ωB97X-D3(BJ) predicts that the gas-phase formation of Ni(CH$_{3}$S)Cl and HCl from NiCl$_{2}$ and CH$_{3}$SH by protonolysis has a Ni-Cl distance (reacting bond in the first reactant) of 2.07 Å, a Ni-Cl Mayer bond order (reacting bond in the first reactant) of 1.15, a Hirshfeld charge on the Ni in the first reactant of 0.41 e, a H-S distance (reacting bond in the second reactant) of 1.34 Å and a H-S Mayer bond order (reacting bond in the second reactant) of 0.98.